When the reaction Ru(CH2CHCHCH2)(PhEt)(g) + 8 CH3OH(g) → Ru(s) + 8 CO(g) + 12 CH4(g) (PhEt: ethylbenzene) is calculated with ωB97M(2) with measured sublimation enthalpies (remark: the same calculation in ωB97M-V missed its lab check), the change in enthalpy on reaction, ΔH, at 298 K is -3.61 eV.